AlNbO₄ (Pnc2), +2.4% strain along the [100] axis, no transverse cell relaxation | DFT-r2SCAN | minimum optical phonon frequency ω_min at the Γ point (imaginary modes negative) 142.7 1/cm
SiO₂ (C222₁) | DFT-PBEsol | minimum optical phonon frequency ω_min at the Γ point (imaginary modes negative) 40.92 1/cm | mean high-frequency relative permittivity 2.228 | directionally averaged long-wavelength refractive index 1.493; vs measured: SiO2 (amorphous): electronic permittivity 2.25; SiO2 (amorphous, fused silica): refractive index 1.55 (at 200 nm)
InVO4 (Cmcm), +1.5% biaxial strain in the (100) plane | DFT-HSE06 | calculated band gap 4.71 eV
Ga₃AlPAs₃ (Pmm2) | DFT-r2SCAN | calculated density 4.609 g/cm3 | avg. NN distance r_NN 2.425 Å | a-axis length 3.973 Å | b lattice parameter 3.973 Å | c 11.23 Å | ⟨d_NN⟩ (As site, 4-fold coordination) 2.446 Å
CuSnBi (P6₃mc), at p = 4 GPa | DFT-PBEsol | minimum optical phonon frequency ω_min at the Γ point (imaginary modes negative) 43.43 1/cm
Ga6P3As2Sb (P3m1) | DFT-HSE06 (remark: doubtful: it includes the strain energy of another functional's geometry) | formation energy -0.40 eV per atom
InAl₂N₃ (Imm2), +1% isotropic strain within the (010) plane | DFT-HSE06 | calculated band gap 2.89 eV
NaLiCdO₂ (C2/m), (001) in-plane biaxial strain of +2.25%, no out-of-plane cell relaxation | evGW0@r²SCAN | calculated band gap 2.65 eV
Ra₂LaSbO₆ (R3̄) | DD-r²SCANH | calculated band gap 6.80 eV
HfSiO₄ (P6₃mc) | DFT-r2SCAN | minimum optical phonon frequency ω_min at the Γ point (imaginary modes negative) 12.85 1/cm
Cr5Cu (Cmmm) | r²SCAN+rVV10 | average DOS within approximately ±0.2 eV of the Fermi level 0.849 states/eV per atom
AcZn₂PN₄ (I4̄2m) | PET-MAD-S 1.6+D3(BJ) (machine-learned potential) (remark: without LO-TO splitting) | ω_max(Γ) 889 1/cm
MgIn₂SnAs₄ (I4̄2m), +1.5% isotropic strain within the (001) plane | evGW0@r²SCAN | calculated direct band gap 0.762 eV
HfZrGe2O8 (Cm) | DFT-PBEsol | volume per atom 12.3 Å³/atom
Sr₃Mn₂O₈ (R3̄m) | DFT-PBEsol | formation energy -2.37 eV per atom
Cd₂GeSiN₄ (I4̄) | r²SCAN+D3(BJ)-ATM | low-frequency dielectric constant 11.1
InGaAl2P4 (Cm), -3% biaxial strain in the (001) plane | DFT-HSE06 | calculated band gap 1.89 eV
TiRh₇ (Fm3̄m), +2% isotropic strain within the (001) plane | DFT-r2SCAN | minimum optical phonon frequency ω_min at the Γ point (imaginary modes negative) 105.3 1/cm
Ti₂Cu₅Pd (I4/mmm) | PET-OMat-S (machine-learned potential) | maximum zone-centre phonon frequency ω_max of the modelled cell 227.4 1/cm
Na₄AgCl₅ (R3̄m) | DFT (LDA) | volume per atom 20.2 Å³/atom
Ta2Nb2Pt (Cm), +2.4% uniaxial strain along [010] | SevenNet-l3i5 (machine-learned potential) (remark: without LO-TO splitting) | ω_max(Γ) 179 1/cm
GaAl5PAs5 (P3m1) | SCAN | orientationally averaged effective hole mass (harmonic average) 0.280 m_e
ordered Sn₀.₂₅Ge₀.₇₅ (Pmn2₁) | PET-OMat-S (machine-learned potential) | formation energy 0.03 eV per atom
SrGe2S3 (P-3m1) | DFT (LDA) | orientationally averaged effective hole mass (harmonic average) 0.231 m_e | G_VRH 43.52 GPa | VRH Young's modulus 108.1 GPa | elastic stiffness c11 120.9 GPa | elastic stiffness c12 31.80 GPa
LaAlF₆ (R3̄) | AM05 | minimum optical phonon frequency ω_min at the Γ point (imaginary modes negative) 39.81 1/cm
Ba₄AsBr₅ (Immm) | PET-OMat-S (machine-learned potential) | bulk elastic modulus 18 GPa
KRb₂Ag₃Sb₂ (R3̄m) | r²SCAN+D3(BJ) | mixing enthalpy with respect to R3̄m K₃Ag₃Sb₂ and R3̄m Rb₃Ag₃Sb₂ 20.78 meV/atom
RbY₂AgS₄ (P6̄m2) | DD-r²SCANH | calculated band gap 3.78 eV
In₄As₃N (Pm3̄m) | rev-vdW-DF2 | average DOS within approximately ±0.4 eV of the Fermi level 0.538 states/eV per atom
MgAu₂ZnGa (P3m1) | DFT-PBEsol (remark: without LO-TO splitting) | ω_max(Γ) 279 1/cm
In3GaS3Se3 (R3), -1% biaxial strain in the (0001) plane | DFT-r2SCAN | strain perpendicular to the (0001) plane 0.836 %
Ti₃Ru₄Cu (R3̄m) | SCAN | average DOS within approximately ±0.2 eV of the Fermi level 0.641 states/eV per atom